Computed values

Re_6 cluster on bare TiSi2(001) with the C54 (Strukturbericht) structure, lowest-energy flat-lying configuration
functional: r2SCAN+rVV10
remark: the thin slab distorts; the surface is metastable, as it has a lower form
smallest Re-Re separation within the cluster: 2.38 Å
shortest adsorbate–Si(surface) distance: 2.36 Å
cluster net charge from Bader analysis: -2.70 e
sum of the Hirshfeld spin moments of the cluster atoms: 0.4 μ_B
adhesion energy relative to the free cluster frozen in its supported geometry (positive = bound): 19.88 eV

an O vacancy with added 2 H near the interface of SiO2 on Si(001) (model 3), 0.4 Å into the amorphous SiO2 from interface 1
functional: r2SCAN
remark: one site in one model; one charge is only metastable; the same calculation in HSE06 missed its lab check
+2/0 trap level above the silicon valence band edge: -0.76 eV

Sc-P co-doped m-HfO2 (P21/c), 6.25 cat% Sc and 6.25 cat% P, σ = 0, single SQS configuration, Hf28Sc2P2O64
functional: r2SCAN+rVV10
average Bader charge of Sc: 2.12 e
average Bader charge of Hf: 2.72 e
average Bader charge of P: 3.86 e
average Bader charge of O: -1.38 e

Sn in place of one Ru atom in the top plane of the Ru(10-11) surface
functional: RPBE on rescaled rev-vdW-DF2 geometries
remark: the same calculation in rev-vdW-DF2 missed its lab check on pure metals
Sn-for-Ru substitution energy vs. α-Sn(s) and Ru(s): -1.68 eV
energy change on moving the impurity to this site from an equivalent site 4.4 Å below the surface: -2.48 eV

wurtzite aluminum nitride (space group P63mc), Zr-vacancy pair (Zr_Al–V_Al), charge +1, spin 3/2, about Cs symmetry, nucleus: Al with 4 N at 1.87 to 1.88 Å, 1.88 Å from the atom with the most spin, mean of 2 alike
functional: DD-PBE0 on HSE06 geometries
remark: the ground state is unsure; the isotropic part lacks core polarization
²⁷Al Fermi contact coupling A_iso: -9.66 MHz
axial part b of the aluminum-27 hyperfine interaction (A∥ = A_iso + 2b): 0.36 MHz

surface reaction NH3(ads) + O(ads) → NH2(ads) + OH(ads) on Ir(100)
functional: harmonic transition-state theory on r2SCAN+rVV10//rev-vdW-DF2
remark: the same calculation in rev-vdW-DF2 missed its lab check on barriers
log₁₀(k_−1/s⁻¹), reverse step, per site with θ = 1 for each reacting adsorbate, T = 300 °C: 5.1

chlorine replacing aluminum at a Σ5 (210)[001] symmetrical tilt boundary in CsCl-structured RuAl, 0.84 solutes per nm² of boundary
functional: PBEsol + Landauer transport
remark: the same calculation in r2SCAN missed its lab check on pure metals' clean boundaries; may not be converged
solute contribution to the specific grain boundary resistance: -0.010 fΩ m²
area-specific resistance: 1.69 fΩ m²
mean electron reflection probability: 69.3 %
conductance per area from the Landauer formula: 0.4109 ×10¹⁵ S/m²

α-cristobalite SiO2(101) with 4.9 single silanols per nm², band of the Si-O stretch of O bonded to Hf and Si (mixed with the Hf-O stretch of O bonded to Hf and Si; one mode per cell) at the reacting site before the step O-HfCl3* + Me2NNH2 → O-HfCl2(NHNMe2)* + HCl (earlier: HfCl4 binds at O-H and loses Cl as HCl), 1.6 nm² cell
functional: r2SCAN+rVV10
remark: such values missed their lab check in r2SCAN+rVV10
vibrational frequency in the harmonic approximation: 1031 cm⁻¹
ν̃_harm with H replaced by ²H: 1033 cm⁻¹

isolated Sb adatom on Zn(0001) at an A step (square microfacet)
functional: PBEsol
remark: the same calculation in r2SCAN+rVV10 missed its lab check on barriers
Ed on the upper terrace (hop mechanism): 0.128 eV
migration barrier along the step bottom, by hopping: 0.508 eV
downhill hopping barrier across the step, from the upper edge: 0.066 eV
EES (hopping), descent saddle relative to terrace saddle: -0.062 eV
Ea for step descent by exchange (initial state at the upper step edge): 0.066 eV
Ehrlich–Schwoebel barrier for exchange (step-descent saddle energy minus terrace saddle energy): -0.062 eV

(111)-oriented TiN with one NH on every N site of the next growth layer, F atom (bonded to B; accepting an H bond from N; one of 3 alike) of intact adsorbed BF3, at a coverage of 1.08/nm²
functional: RPBE ΔSCF on r2SCAN+rVV10 geometries
remark: not checked against measurements; an idealized termination
F 1s BE shift (after adding the work function of the surface without adsorbates, reference: F attached to B in BF3 vapor): -6.63 eV

In-Ga-Zn oxide (amorphous, 2:1:2 metal atomic ratio), Zn atom (bonded to 4 O at 1.96 to 2.12 Å), no defects, quench #7
functional: r2SCAN with semicore states
remark: such values missed their lab check; a learned potential made the glass
QCC C_Q for Zn-67: -19.0 MHz

monoclinic zirconium dioxide (space group P21/c), C-Ti pair (C_O–Ti_Zr), charge +1, spin 1/2, on the O site with 3 Zr at a mean 2.09 Å, about C1 symmetry, nucleus: O with 3 Zr at 2.04 to 2.15 Å, 2.85 Å from the atom with the most spin
functional: HSE06
remark: this charge is never the stable one
p-orbital spin population in the atom's PAW sphere: 0.020 electrons

In-Ga-Zn oxide (amorphous, 1:4:1 metal atomic ratio), O atom (bonded to 3 Ga; 2.85 Å from the defect) at an O vacancy (charge +2; the missing O was bonded to 3 Ga; nearest metals Ga at 2.4 Å, Ga at 2.8 Å, Ga at 2.9 Å, Ga at 3.2 Å and Ga at 3.3 Å)
functional: HSE06 on r2SCAN geometries
remark: such values missed their lab check; a learned potential made the glass; includes a lasting rearrangement of the glass
¹⁷O quadrupole coupling constant (C_Q): 4.87 MHz

cyclo[CCCHCHCH] adsorbed on the mixed Al/Cu termination of θ-CuAl2(101)
functional: rev-vdW-DF2
remark: this method missed its lab check
formation energy referenced to gas-phase CH4 and H2: 6.24 eV

N dopant at the O site of amorphous In-Ga-O with cation ratio In:Ga = 1:5, mean value over the sites
functional: HSE06
remark: a learned potential made the glass; not checked against measurements, and a related check on crystals missed
transition level (-1/+1) above Ev: 1.94 eV

gaseous GeH3Et, name: ethylgermane
functional: G0W0@ωB97X-D3(BJ)//ωB97X-D3(BJ)
binding energy of occupied level 1, counted from the highest, with levels of like energy grouped: 10.8 eV
binding energy of occupied level 2, counted from the highest, with levels of like energy grouped: 12.0 eV
binding energy of occupied level 3, counted from the highest, with levels of like energy grouped: 13.0 eV
binding energy of occupied level 4, counted from the highest, with levels of like energy grouped: 13.4 eV
binding energy of occupied level 5, counted from the highest, with levels of like energy grouped: 14.8 eV
binding energy of occupied level 6, counted from the highest, with levels of like energy grouped: 15.6 eV